Calculated properties

SiC in P6$_{3}$mc, hexagonal (4H, (10$\bar{1}$0)[0001] shear, all other stress components relaxed) was studied in r2SCAN (remark: this method missed its lab check), where its ratio of ideal shear strength to shear modulus equals 0.219. Within r2SCAN, Si$_{3}$N$_{4}$ in P6$_{3}$/m, hexagonal (β-Si$_{3}$N$_{4}$ type, pure shear stress on the (01$\bar{1}$0) plane in the [2$\bar{1}$$\bar{1}$0] direction) (remark: this method missed its lab check) is found to have a ratio of ideal shear strength to shear modulus of 0.178. Within r2SCAN+rVV10, C in P6$_{3}$/mmc, hexagonal (graphite-like structure, under pure shear stress on (0001) along [1$\bar{1}$00]) (remark: this method missed its lab check; so low a stress is rough, and there may be a later peak) is found to have a ratio of ideal shear strength to shear modulus of 0.057. HfO2 in P21/c (baddeleyite structure, axes a < b < c, β = 100°, in shear on (011) along [100], other stresses relaxed) was studied in r2SCAN (remark: this method missed its lab check; the functionals may not fail in the same way), where its ratio of ideal shear strength to shear modulus equals 0.101.